Simulation summary

Q: What does PBEsol+DMFT at 600 K give for VRbCl3 in No. 194?
A: The magnetic ions' share of the states at the poorer edge of that gap is 87 %.